Simulation summary

| Formula | Symmetry | Theory | Remark | Highest Γ-point phonon frequency [cm-1] |
|---|---|---|---|---|
| tetragonal ordered CaTi0.5Zr0.5O3 | P4/mmm, #123 | PBE | without LO-TO splitting | 831 |